Calculations on AlMgLiF₆ [P3̄1c, No. 163] with SevenNet-0 (machine-learned potential) yield a stiffness matrix element C44 of 58.35 GPa, a Poisson's ratio νH in the Hill approximation of 0.246, a polycrystalline longitudinal sound velocity of 6.832 km s⁻¹, an aggregate shear-wave velocity VS of 3.967 km s⁻¹ and a Debye temperature from elastic constants of 603.2 K.